DFT results

Task: estimate the PBE0 result for Zr₁₅MnO₃₂ (space group P1).
Answer: D_calc 6.04 g/cc and E_compound − E_competing phases 49 meV per atom

Task: estimate the r2SCAN+rVV10 result for Hf₂ScN₃ (space group P3̄m1).
Answer: elongation of the Wulff polyhedron 1, particle flatness (Wulff model) 1.01, Wulff area fraction of the main facet family 93 %, area-weighted mean surface energy from the Wulff construction 1.958 J m-2, formation energy ΔEf for a 5 nm crystallite -1.916 eV atom⁻¹ and sphericity of the Wulff shape 0.82

Task: estimate the an optimally tuned hybrid (PBE-based) result for Tl4V2O7 (space group P-3m1).
Answer: tuned SR EXX fraction 17.7 % and Wannier spread Ω of the orbital used for tuning 1.48 Å²

Task: estimate the HSE06 result for PbK₂O₃ (space group Cmc2₁).
Answer: calculated band gap Eg 2.74 eV